Computed values

Q: What does HSEsol give for a Sc atom occupying a Pt lattice site (ScPt) (next to 12 Pt) in Pt7Cu in Fm-3m, #225 (1 out of 28)?
A: The density of states within about 0.4 eV of the Fermi level is 0.719 states/eV per atom.

Q: What does PBEsol give for Ru2Zn11In in C2 (far pair)?
A: The density of states within about 0.4 eV of the Fermi level is 0.377 states/eV per atom and the interaction energy of the pair (negative for attraction) is -0.025 eV.

Task: estimate the BEEF-vdW result for ordered Hf1.875Ti0.125Ir in R-3m, #166.
Answer: density of states within about 0.4 eV of the Fermi level 0.906 states/eV per atom

Q: What does optB88-vdW give for a Cl atom occupying a Se lattice site (ClSe) in a sheet of Pd2Te2SeS (1 out of 4)?
A: The density of states within about 0.4 eV of the Fermi level is 0.452 states/eV per atom.

Q: What does vdW-DF-C09 give for Mo substituting for Mn in YMnGe in Pnma (1 in 8)?
A: The density of states within about 0.4 eV of the Fermi level is 0.806 states/eV per atom, the spin polarisation near the Fermi level is -6.93 %, the net spin moment of the cell is 2.159 μB and the largest spin moment on one atom is 2.985 μB.

Task: estimate the PBEsol result for Ni6In2C in P4/mmm.
Answer: density of states within about 0.4 eV of the Fermi level 0.641 states/eV per atom

Task: estimate the AM05 result for neutral interstitial H (H_i) in BaIrGa2 in P6_3/mmc, #194 (32-site supercell).
Answer: density of states within about 0.4 eV of the Fermi level 0.661 states/eV per atom

Task: estimate the PBEsol result for a neutral C vacancy in Nb4InGaC2 in P-6m2 (32-atom cell).
Answer: density of states within about 0.4 eV of the Fermi level 0.493 states/eV per atom

Task: estimate the HSE06 result for In3Au4Sb3Bi2 in Cm, #8.
Answer: density of states within about 0.4 eV of the Fermi level 0.310 states/eV per atom

Task: estimate the PBEsol result for an Al atom occupying a Fe lattice site (AlFe) in Fe2PdNi in I4/mmm, #139 (1 out of 16).
Answer: density of states within about 0.4 eV of the Fermi level 0.740 states/eV per atom, spin polarisation near the Fermi level -44.26 %, net spin moment of the cell 47.76 μB and largest spin moment on one atom 2.768 μB

Task: estimate the rev-vdW-DF2 result for a neutral Mo vacancy (site 2 of 2) in Mo2Ir3Rh3 in P-6m2 (24-atom cell).
Answer: density of states within about 0.4 eV of the Fermi level 0.705 states/eV per atom

Task: estimate the r2SCAN result for Zr8Ti15VMo8 in I4mm, #107.
Answer: density of states within about 0.4 eV of the Fermi level 1.337 states/eV per atom

Task: estimate the r2SCAN result for neutral Se on the Y site (SeY) (next to 3 S and 3 Se) in Y6Se2S3 in P-1, #2 (33-site supercell).
Answer: density of states within about 0.4 eV of the Fermi level 0.551 states/eV per atom

Q: What does r2SCAN give for Mg2GaGe in P2_1/m, #11?
A: The density of states within about 0.4 eV of the Fermi level is 0.206 states/eV per atom.

Q: What does AM05 give for Cd substituting for Pd in La2CoPdC in P4/mmm (1 in 6)?
A: The density of states within about 0.4 eV of the Fermi level is 0.590 states/eV per atom.

Q: What does r2SCAN+SOC give for AgIn2 in Fm-3m, #225 (remark: doubtful)?
A: The density of states within about 0.4 eV of the Fermi level is 0.330 states/eV per atom.